CdZnS2 (R3m), -2.4% uniaxial strain along [0001], other dimensions held; r2SCAN meta-GGA; mean nearest-neighbour (NN) spacing: 2.365 Å; smallest first-neighbour distance of zinc: 2.298 Å; maximum first-shell bond length around zinc: 2.381 Å
lithium strontium tantalum selenide (Li2SrTa2Se7) (I4/mmm, No. 139), lattice parameters set to Li2SrTa2S7 values; DFT (PBE); mean nearest-neighbour (NN) spacing: 2.553 Å; first-shell ⟨d⟩ at the Se site: 2.476 Å
LiMoP2O8 (P2_1/c, No. 14), -4.5% [100] uniaxial strain, lateral dimensions fixed; DFT (PBE); mean nearest-neighbour (NN) spacing: 1.582 Å; smallest first-neighbour distance of oxygen: 1.478 Å; maximum first-shell bond length around oxygen: 1.585 Å
Y-Sc-Pb compound YScPb (I4/mmm, No. 139), lattice parameters set to YScGe values; DFT (PBE); mean nearest-neighbour (NN) spacing: 2.974 Å; average distance from the Pb site to its 9 nearest neighbors: 3.016 Å
GaAlPSb (Pmm2, No. 25), lattice parameters set to GaAlAsSb values; DFT (PBEsol); mean nearest-neighbour (NN) spacing: 2.513 Å; average distance from the P site to its 4 nearest neighbors: 2.472 Å
strontium titanium manganese oxide (Sr2TiMnO6) (Fm-3m, No. 225), +5.4% shear deformation between [001] and [110]; DFT-LDA; mean nearest-neighbour (NN) spacing: 2.025 Å; smallest first-neighbour distance of strontium: 2.626 Å; maximum first-shell bond length around strontium: 2.747 Å
tungsten chromium nitride (WCr3N4) (P-6m2, No. 187), biaxially strained by -2.4% in the (11-20) plane, cell otherwise fixed; DFT (PBE) (remark: doubtful); mean nearest-neighbour (NN) spacing: 2.018 Å; smallest first-neighbour distance of tungsten: 2.087 Å; maximum first-shell bond length around tungsten: 2.100 Å
ordered CuCl0.75Br0.25 (P3m1, No. 156), +2.4% [1-100] uniaxial strain, lateral dimensions fixed; DFT (PBEsol); mean nearest-neighbour (NN) spacing: 2.312 Å; smallest first-neighbour distance of copper: 2.264 Å; maximum first-shell bond length around copper: 2.435 Å
InSb3Te6 (Cm, No. 8), +5.4% shear deformation between [001] and [010]; r²SCAN+D3(BJ); mean nearest-neighbour (NN) spacing: 2.960 Å; smallest first-neighbour distance of antimony: 2.916 Å; maximum first-shell bond length around antimony: 3.225 Å
Ta-Zn compound TaZn2 (Fd-3m, No. 227), lattice parameters set to HfZn2 values; DFT (PBEsol); mean nearest-neighbour (NN) spacing: 2.704 Å; average distance from the Ta site to its 16 nearest neighbors: 3.031 Å
Ca-Zn compound CaZn5 (P6/mmm, No. 191), lattice parameters set to CaPt5 values; DFT (PBE); mean nearest-neighbour (NN) spacing: 2.767 Å; first-shell ⟨d⟩ at the Zn site: 2.700 Å
Ge5Si9 (Cm, No. 8), +1.2% shear deformation between [001] and [010]; DFT (PBE); mean nearest-neighbour (NN) spacing: 2.391 Å; smallest first-neighbour distance of germanium: 2.415 Å; maximum first-shell bond length around germanium: 2.490 Å